Computed values

Crystal	Symmetry	Theory	Shear modulus [GPa]	Young's modulus (Y) [GPa]
BaBiIn	P3m1	r²SCAN+rVV10	16	41